DFT results

compound  symmetry  system  method  result
MgZn2O3  C222_1  -  DFT-HSE06  lattice constant a 4.550 Å; cell length b 13.72 Å; c 4.572 Å; density 4.726 g/cm^3; mean NN distance 1.970 Å; smallest interatomic separation 1.964 Å
PdIn  Pm-3m  Pd-site Cd (CdPd), substituted fraction x = 1/16  DFT-r2SCAN  lattice constant a 3.285 Å; average bond length at the dopant site (8 nearest neighbors) 2.945 Å; change in cell volume per atom 1.642 %
In3Te4  R-3m  Zn substituting for In (site 1 of 2), 1 in 12  r2SCAN+D3(BJ)  lattice constant a 4.251 Å; c 40.95 Å; average bond length at the dopant site (6 nearest neighbors) 2.913 Å; change in cell volume per atom -1.350 %
SrBiO3  R-3  -  DFT-PBEsol  lattice constant a 6.096 Å; c 14.58 Å; density 7.316 g/cm^3; mean NN distance 2.217 Å; mean separation ⟨d⟩ between strontium and its 6 closest neighbors 2.631 Å